Computed values

r2SCAN meta-GGA run on Ba2CaRuSe6 (I4/m), -2.4% biaxial strain in the (001) plane finished: lattice constant a = 6.605 Å, lattice constant c = 12.22 Å, density = 5.540 g/cm³, mean distance to the nearest neighbour = 2.707 Å, shortest distance from Ca to its first shell of neighbours = 2.731 Å, longest distance from Ca to its first shell of neighbours = 2.731 Å
TASK run on ordered Mg0.5Cd0.5PbO2 (Pmm2) finished: electron effective mass = 0.73 electron masses
HSE06 hybrid DFT run on MgBe2Zn3Te6 (P3m1) finished: density = 5.064 g/cm³, mean distance to the nearest neighbour = 2.563 Å, lattice constant a = 4.236 Å, lattice constant c = 21.18 Å, mean distance from the Be site to its 4 nearest neighbours = 2.527 Å
HSE06 hybrid DFT run on W2Nb3Ni (Pmmm) finished: computed band gap = 0.00 eV
r2SCAN meta-GGA run on Ru6Al4SiGe (C2/m), +1% uniaxial strain along [100] finished: longest distance from Si to its first shell of neighbours = 2.589 Å, mean transverse strain = -0.258 %
MACE-MPA-0 (machine-learned potential) run on UIrSi (Pnma), +1% (001) biaxial strain finished: volume = 18.1 Å³ per atom
mBJ run on ordered Mg0.25Cd0.25Zn0.5O (R3m) finished: electron effective mass = 0.41 electron masses
PET-OMat-S (machine-learned potential) run on TiSn2PtTe8 (Cm) (remark: doubtful: it includes the strain energy of another functional's geometry) finished: formation energy = -0.33 eV per atom
r2SCAN meta-GGA run on ScGa3Al3N7 (Cm) finished: shortest distance from Sc to its first shell of neighbours = 2.046 Å, longest distance from Sc to its first shell of neighbours = 2.105 Å
r²SCAN+D3(BJ) run on ZnN2O6 (Pa-3) finished: hole mass (harmonic mean over directions) = 3.401 m_e
optB88-vdW run on LiBa4Bi3O12 (Im-3m), uniaxial strain ε = +1% along [111] finished: computed smallest direct gap = 0.724 eV
M06-2X run on Zr2PtS6 (P-31m), +2% (0001) biaxial strain finished: computed band gap = 4.33 eV
B1WC run on MgZnPbMnO6 (R3) finished: largest spin moment on one atom = 2.878 μB
PBEsol+DMFT run on Fe2Pd3Ni3 (Pmmm) finished: largest lasting moment of a d shell in the paramagnet = 2.793 μB, largest instantaneous moment of a d shell = 2.938 μB
r2SCAN meta-GGA run on La4Zn4Mg3In (Pm) finished: volume = 25.2 Å³ per atom
DFT-LDA run on HfRu5Si4 (P4/mmm) finished: volume = 12.9 Å³ per atom
DFT (PBEsol) run on HgTa2O6 (P42/mnm) finished: hole mass (harmonic mean over directions) = 2.062 m_e, shear modulus (Hill average) = 61.74 GPa, Young's modulus (Hill average) = 167.2 GPa, elastic constant C11 = 234.8 GPa, elastic constant C12 = 159.9 GPa, elastic constant C13 = 159.4 GPa
TM run on Sb5BP6 (C2/m) finished: volume = 21.0 Å³ per atom
r2SCAN meta-GGA run on Na2GeMoN4 (I-4) finished: electron effective mass = 0.68 electron masses
mBEEF run on La6GeSb2 (Amm2) (remark: doubtful: it includes the strain energy of another functional's geometry) finished: formation energy = -0.86 eV per atom
MACE-MPA-0 (machine-learned potential) run on Sc4PdPt2Ga (R-3m) (remark: without LO-TO splitting) finished: highest zone-center phonon = 215 cm⁻¹
CAM-B3LYP run on TiP2O6F2 (P-3) (remark: doubtful: the step to a band edge, which was taken from another method's bands, may not hold here) finished: computed band gap = 7.88 eV
r2SCAN meta-GGA run on V2PdSi2 (P4/mbm) finished: density = 6.590 g/cm³, mean distance to the nearest neighbour = 2.401 Å, lattice constant a = 6.256 Å, lattice constant c = 3.405 Å, mean distance from the V site to its 15 nearest neighbours = 2.851 Å
MACE-MPA-0 (machine-learned potential) run on NbWMn2 (Pm-3m) finished: transverse speed of sound in a polycrystal = 2.653 km/s, elastic Debye temperature = 369.5 K